BaBr₆LaLi (space group P3̄1c)
functional: r2SCAN+rVV10
hole mass (in the ab plane): 17 m_e
hole mass (along c): 2.3 m_e

KCr5Se8 (space group C2/m)
functional: r2SCAN
hole mass (at 15° from [10−1]): 0.57 m_e
hole mass (along b): 2.0 m_e
hole mass (at 25° from [101]): 8.6 m_e

ordered Hg₀.₂Cd₀.₈S (space group R3m)
functional: r2SCAN+rVV10
hole mass (in the ab plane): 0.71 m_e
hole mass (along c): 29 m_e

O₈PdRe₂ (space group P3̄)
functional: r2SCAN+rVV10
hole mass (in the ab plane): 3.0 m_e
hole mass (along c): 6.9 m_e